Simulation summary

| Compound | Space group | System | Method | Result |
|---|---|---|---|---|
| tetragonal In₃MgSr(100) slab | I4̄m2 | thickness t = 4.7 Å | DFT-r2SCAN | mean NN distance 3.006 Å; height difference between the highest and lowest nuclei in the film 3.491 Å; minimum atomic pair distance r_min 2.875 Å |
| tetragonal MnTa₄(110) slab | I4/m | thickness t = 5.1 Å | DFT-r2SCAN | mean NN distance 2.604 Å; height difference between the highest and lowest nuclei in the film 3.516 Å; minimum atomic pair distance r_min 2.499 Å |
| tetragonal Hf₄C₃N(110) slab | P4/mmm | thickness t = 9.2 Å | DFT-r2SCAN | mean NN distance 2.232 Å; height difference between the highest and lowest nuclei in the film 6.991 Å; minimum atomic pair distance r_min 2.138 Å |
| rhombohedral In₂IrBa(112̄0) slab | R3m | thickness t = 4.7 Å | DFT-r2SCAN | mean NN distance 2.783 Å; height difference between the highest and lowest nuclei in the film 3.289 Å; minimum atomic pair distance r_min 2.635 Å |
| tetragonal AuCuLaGe₂(100) slab | I4̄m2 | thickness t = 4.3 Å | DFT-r2SCAN | mean NN distance 2.597 Å; height difference between the highest and lowest nuclei in the film 2.334 Å; minimum atomic pair distance r_min 2.455 Å |
| orthorhombic NiNaO₂(010) slab | Pmmn | thickness t = 9.0 Å | DFT-r2SCAN | mean NN distance 1.988 Å; height difference between the highest and lowest nuclei in the film 7.057 Å; minimum atomic pair distance r_min 1.855 Å |
| trirutile Cr₂TeO₆(001) slab | - | thickness t = 18.3 Å | DFT-HSE06 | mean NN distance 1.861 Å; height difference between the highest and lowest nuclei in the film 17.95 Å |
| orthorhombic Hf₄CN(010) slab | Cmmm | thickness t = 3.8 Å | DFT-r2SCAN | mean NN distance 2.208 Å; height difference between the highest and lowest nuclei in the film 2.902 Å; minimum atomic pair distance r_min 2.195 Å |
| cubic InCu₂Gd(110) slab | Fm3̄m | thickness t = 7.0 Å | DFT-PBEsol | mean NN distance 2.750 Å; height difference between the highest and lowest nuclei in the film 4.862 Å; minimum atomic pair distance r_min 2.730 Å |
| tetragonal Co₅Ta₄(100) slab | I4/mmm | thickness t = 16.0 Å | DFT-PBEsol | mean NN distance 2.477 Å; height difference between the highest and lowest nuclei in the film 15.04 Å; minimum atomic pair distance r_min 2.436 Å |
| Y8FeGa2 | C2/m | (100) surface, 8.5 Å film | DFT-r2SCAN | mean NN distance 2.835 Å; height difference between the highest and lowest nuclei in the film 6.887 Å; minimum atomic pair distance r_min 2.754 Å |
| rhombohedral Pt₄Fe(101̄1) slab | R3̄m | thickness t = 4.7 Å | DFT-r2SCAN | mean NN distance 2.530 Å; height difference between the highest and lowest nuclei in the film 3.288 Å; minimum atomic pair distance r_min 2.482 Å |
| tetragonal SnCs₂Cl₂I₂(100) slab | I4/mmm | thickness t = 5.5 Å | DFT-HSE06 | mean NN distance 3.034 Å; height difference between the highest and lowest nuclei in the film 3.197 Å; minimum atomic pair distance r_min 2.570 Å |
| MnCo4Ni8 | C2/m | (100) surface, 3.9 Å film | DFT-r2SCAN | mean NN distance 2.363 Å; height difference between the highest and lowest nuclei in the film 3.402 Å; minimum atomic pair distance r_min 2.268 Å |
| Zr2AgZn6 | P6/mmm | (10-10) surface, 13.1 Å film | DFT-r2SCAN | mean NN distance 2.641 Å; height difference between the highest and lowest nuclei in the film 11.07 Å; minimum atomic pair distance r_min 2.497 Å |
| monoclinic SnWS₂Se₂ | Cm | 2D sheet, 3-layer | r²SCAN+rVV10 | mean NN distance 2.486 Å; out-of-plane distance between the outermost atoms 15.57 Å; avg. interlayer spacing 6.167 Å |
| trigonal Sn₆Au₃Ni₂Pd(101̄0) slab | P3̄m1 | thickness t = 10.7 Å | DFT-r2SCAN | mean NN distance 2.630 Å; height difference between the highest and lowest nuclei in the film 9.417 Å; minimum atomic pair distance r_min 2.557 Å |
| trigonal InB₃N₄(112̄0) slab | P3m1 | thickness t = 6.9 Å | DFT-HSE06 | mean NN distance 1.584 Å; height difference between the highest and lowest nuclei in the film 6.742 Å; minimum atomic pair distance r_min 1.405 Å |
| hexagonal FeTaB₄(112̄0) slab | P6/mmm | thickness t = 4.6 Å | DFT-r2SCAN | mean NN distance 1.916 Å; height difference between the highest and lowest nuclei in the film 3.101 Å; minimum atomic pair distance r_min 1.729 Å |
| hexagonal In₃Ag(112̄0) slab | P6̄m2 | thickness t = 8.1 Å | DFT-r2SCAN | mean NN distance 2.976 Å; height difference between the highest and lowest nuclei in the film 6.631 Å; minimum atomic pair distance r_min 2.812 Å |
| rhombohedral Mn₇Nb₆(101̄1) slab | R3̄m | thickness t = 8.2 Å | DFT-PBEsol | mean NN distance 2.498 Å; height difference between the highest and lowest nuclei in the film 7.706 Å; minimum atomic pair distance r_min 2.309 Å |
| tetragonal AlRu₄Ti₃(100) slab | I4/mmm | thickness t = 8.6 Å | DFT-r2SCAN | mean NN distance 2.550 Å; height difference between the highest and lowest nuclei in the film 6.444 Å; minimum atomic pair distance r_min 2.509 Å |
| tetragonal ordered NaIn₀.₅Ga₀.₅Se₂(100) slab | I4̄ | thickness t = 10.1 Å | DFT-HSE06 | mean NN distance 2.531 Å; height difference between the highest and lowest nuclei in the film 10.19 Å; minimum atomic pair distance r_min 2.319 Å |
| tetragonal Ni₂MnSc₃(110) slab | P4/mmm | thickness t = 4.4 Å | DFT-r2SCAN | mean NN distance 2.518 Å; height difference between the highest and lowest nuclei in the film 2.369 Å; minimum atomic pair distance r_min 2.482 Å |
| tetragonal MgBa₈(100) slab | I4/mmm | thickness t = 14.2 Å | DFT-r2SCAN | mean NN distance 4.040 Å; height difference between the highest and lowest nuclei in the film 12.53 Å; minimum atomic pair distance r_min 3.904 Å |
| orthorhombic NiVSi(100) slab | Pnma | thickness t = 14.8 Å | DFT-PBEsol | mean NN distance 2.316 Å; height difference between the highest and lowest nuclei in the film 14.50 Å; minimum atomic pair distance r_min 2.211 Å |
| tetragonal CoNb₈(100) slab | I4/mmm | thickness t = 4.8 Å | DFT-PBEsol | mean NN distance 2.650 Å; height difference between the highest and lowest nuclei in the film 2.800 Å; minimum atomic pair distance r_min 2.591 Å |
| LuNi | Pnma | (010) surface, 8.0 Å film | DFT-r2SCAN | mean NN distance 2.529 Å; height difference between the highest and lowest nuclei in the film 5.883 Å; minimum atomic pair distance r_min 2.349 Å |
| monoclinic ordered InP₀.₆Sb₀.₄(100) slab | C2 | thickness t = 14.5 Å | DFT-r2SCAN | mean NN distance 2.623 Å; height difference between the highest and lowest nuclei in the film 14.19 Å; minimum atomic pair distance r_min 2.541 Å |
| trigonal InCaCsBr₆(112̄0) slab | P312 | thickness t = 3.6 Å | DFT-HSE06 | mean NN distance 2.682 Å; height difference between the highest and lowest nuclei in the film 3.586 Å; minimum atomic pair distance r_min 2.489 Å |
| monoclinic In₃Mg₈(100) slab | C2/m | thickness t = 14.4 Å | DFT-r2SCAN | mean NN distance 3.060 Å; height difference between the highest and lowest nuclei in the film 13.41 Å; minimum atomic pair distance r_min 2.966 Å |
| LaNiCuGa | R3m | (11-20) surface, 6.3 Å film | DFT-r2SCAN | mean NN distance 2.473 Å; height difference between the highest and lowest nuclei in the film 4.503 Å; minimum atomic pair distance r_min 2.373 Å |